First-principles data

LDA predicts that α-MnS (space group Fm-3m) (at 12 GPa) (remark: not the ground state) has a magnetic moment of 1.77 Bohr magnetons per atom.
PBEsol predicts that CaZrMn2Co2 (space group Imm2) has a magnetic moment of 0.82 Bohr magnetons per atom.
rSCAN gives RuNbO4 (space group Cmmm) (on the lattice of VNbO4) a magnetic moment of 0.20 Bohr magnetons per atom.
r²SCAN predicts that MgFe2F8 (space group #97) has a magnetic moment of 0.00 Bohr magnetons per atom.